Q: What does RPBE give for a single Cu adatom on the Co(0001) surface whose outermost layer is one-quarter Bi (remark: the added element's arrangement is assumed)?
A: The closest Co separation at the diffusion saddle point (lowest-barrier hop) is 2.36 angstrom, the vertical distance above the clean surface's outermost atom at the saddle of the minimum-barrier hop is 1.03 angstrom, the Bader charge in the transition state (TS) of the easiest hop is 0.01 e and the absolute Hirshfeld spin moment of the adatom at the saddle point of the easiest hop is 0.07 μB.